Simulation summary

additional O atom in a-WSi<sub>2</sub>, in one simulation cell, at the energetically most favorable site, 1.70, 1.75 and 1.91 Å from neighboring Si atoms
functional: DFT (r2SCAN)
remark: a learned potential made the glass
QTAIM charge on O: -1.74 e
est. partial vol. of O: 7.7 Å3
maximum atomic displacement in the host (occurring for Si): 0.53 Å

amorphous InGaZnO<sub>4</sub> with 6.9 OH groups/nm², O atom (in C5H8InO3; bonded to H and In; accepting an H bond from O) of the adsorbed product of the step O-In(acac)2* + H2O → O-In(OH)(acac)* + Hacac (earlier: In(acac)3 binds at O-H and loses acac as Hacac), θ = 0.86 nm⁻²
functional: r²SCAN on r²SCAN+rVV10 geometries
remark: one small patch, and a learned potential made the glass; the surface is metastable, as it has a lower form; the product may have lower forms
ground-state Bader charge of O: -1.23 e
QTAIM charge of O in the presence of the core hole, including the hole's charge: -0.74 e
adsorbate's uptake of Bader electrons in response to core ionisation (overstates the charge transfer): 0.20

bare rutile TiO2(110), surface O atom (bonded to 3 Ti, and to Mo of the adsorbate; 1.3 Å below the adsorbate-free surface's top heavy atom) beside the adsorbed product of the step MoO2Cl2 → MoO2Cl* + Cl*, coverage 0.87 per nm²
functional: r²SCAN on r²SCAN+rVV10 geometries
remark: the product may have lower forms
ground-state Bader charge of O: -1.23 e
QTAIM charge of O in the presence of the core hole, including the hole's charge: -0.80 e

α-cristobalite SiO<sub>2</sub>(101) with 4.9 Q³ silanols/nm², surface O atom (bonded to Si, and to Hf of the adsorbate; 0.3 Å below the adsorbate-free surface's top heavy atom) beside the adsorbed product of the step O-HfBr3* + H2O → O-HfBr2(OH)* + HBr (earlier: HfBr4 binds at O-H and loses Br as HBr), θ = 0.61 nm⁻²
functional: r²SCAN on r²SCAN+rVV10 geometries
remark: the product may have lower forms
ground-state Bader charge of O: -1.44 e
QTAIM charge of O in the presence of the core hole, including the hole's charge: -0.82 e

hydroxylated (-111) face of monoclinic-phase HfO<sub>2</sub> bearing 2.3 terminal and 2.3 bridging OH groups per square nanometer, surface O atom (bonded to 3 Hf, and to Al of the adsorbate; 1.3 Å below the adsorbate-free surface's top heavy atom) beside intact adsorbed AlMe3, θ = 0.76 nm⁻²
functional: r²SCAN on r²SCAN+rVV10 geometries
ground-state Bader charge of O: -1.46 e
QTAIM charge of O in the presence of the core hole, including the hole's charge: -0.88 e

monoclinic ZrO2 (space group P21/c), Ru on Zr's site, charge -2
functional: DFT (r2SCAN)
Bader partial charge q on one oxygen atom lying 3.7 Å from the defect center: -1.30 e
average Bader charge of 2 Zr atoms 3.9 Å from the defect center: 2.63 e

hydroxylated α-Al<sub>2</sub>O<sub>3</sub>(0001) (15.3 bridging OH/nm²), surface O atom (bonded to 2 Al, and to Al of the adsorbate; accepting an H bond from O; level with the adsorbate-free surface's top heavy atom) beside the adsorbed product of the step O-AlMe2* + H2O → O-AlMe(OH)* + CH4 (earlier: AlMe3 monomer binds at O-H and loses Me as CH4), θ = 0.73 nm⁻²
functional: r²SCAN on r²SCAN+rVV10 geometries
remark: the product may have lower forms
ground-state Bader charge of O: -1.64 e
QTAIM charge of O in the presence of the core hole, including the hole's charge: -0.93 e

bixbyite In<sub>2</sub>O<sub>3</sub>, Si<sub>In</sub>-Mg<sub>In</sub> pair, defect charge 0, In site with CN = 6, host d(In–O) = 2.13–2.23 Å
functional: DFT (r2SCAN)
O QTAIM charge (single atom, 3.6 Å from the defect centre, lower-valued of 2 site types there): -1.50 e
O QTAIM charge (single atom, 3.6 Å from the defect centre, higher-valued of 2 site types there): -1.27 e
Bader partial charge q on one oxygen atom lying 3.7 Å from the defect center: -1.33 e
Bader partial charge q on one indium atom lying 3.8 Å from the defect center: 1.92 e
Bader partial charge q on one oxygen atom lying 4.0 Å from the defect center: -1.34 e
Bader partial charge q on one indium atom lying 4.4 Å from the defect center: 1.92 e

bare W(110), O atom (bonded to H and C, and to W of the surface) of intact adsorbed BuOH, coverage 0.88 per nm²
functional: r²SCAN on r²SCAN+rVV10 geometries
ground-state Bader charge of O: -1.25 e
QTAIM charge of O in the presence of the core hole, including the hole's charge: -1.12 e
adsorbate's uptake of Bader electrons in response to core ionisation (overstates the charge transfer): 0.45

cubic Y2O3 (space group Ia-3), interstitial O, charge 0
functional: DFT (r2SCAN)
Bader partial charge q on one oxygen atom lying 2.9 Å from the defect center: -1.46 e
Bader partial charge q on one oxygen atom lying 3.1 Å from the defect center: -1.46 e
Bader partial charge q on one oxygen atom lying 3.3 Å from the defect center: -1.46 e
average Bader charge of 2 O atoms 3.4 Å from the defect center: -1.46 e
average Bader charge of 2 Y atoms 3.5 Å from the defect center: 2.20 e
Bader partial charge q on one yttrium atom lying 3.7 Å from the defect center: 2.20 e

wurtzite ZnO (space group P6<sub>3</sub>mc), S<sub>O</sub>-Ag<sub>Zn</sub> pair, charge +3, atom: O with 1 S at 1.62 Å and 1 Zn at 2.14 Å, 1.6 Å from the defect
functional: DFT (r2SCAN)
ground-state Bader charge of O: -1.22 e
change in O Bader charge relative to the perfect crystal: 0.05 e

A-type La<sub>2</sub>O<sub>3</sub>, Si<sub>La</sub> defect, charge -1, atom: O with 1 Si at 1.73 Å and 3 La at 2.51 to 2.75 Å, 1.7 Å from the defect
functional: DFT (r2SCAN)
ground-state Bader charge of O: -1.55 e
change in O Bader charge relative to the perfect crystal: -0.19 e